formula & case & theory & remark & ¹⁷O quadrupole coupling C_Q (eQV_zz/h) [MHz] \\
\hline
a-InGaZnO4 model prepared by cooling at 270 K/ps & O atom (bonded to 2 In and 1 Ga; 3.62 Å from the defect) at an O vacancy holding one H (charge -1; as H on metal; the missing O was bonded to 2 In and 2 Ga; nearest metals Ga at 1.8 Å, Ga at 2.3 Å, In at 2.5 Å, Zn at 3.4 Å and In at 3.5 Å) & LAK on r²SCAN geometries & such values missed their lab check; a learned potential made the glass; the structure isn't a minimum in HSE06; it may ionize in a larger cell; metals trap two of the electrons, and in HSE06 such forms are almost never as stable as charge +1; includes a lasting rearrangement of the glass & 4.51 \\